- clean GaAs(001)-c(4×4)α, neutral P atom on As's site, 1.28 nm² cell: r2SCAN+rVV10 mean P-host bond distance (P in the 6th atomic layer) 2.38 Å, mean length of the P atom's bonds to the host (in the eighth atomic layer) 2.38 Å
- clean Ge(111)-(2×2) with adatoms, neutral P atom on Ge's site, periodic surface cell, 1.66 nm²: r2SCAN+rVV10 mean length of the P atom's bonds to the host (in an adatom's place) 2.57 Å, mean length of the P atom's bonds to the host (in the top atomic layer (a site that bears an adatom)) 2.49 Å, mean length of the P atom's bonds to the host (in the top atomic layer (a threefold site)) 2.36 Å, average phosphorus–host bond length (phosphorus in the second atomic layer) 2.47 Å, average P–host bond length for P in the third atomic layer 2.37 Å, mean P-host bond distance (P in the 6th atomic layer) 2.41 Å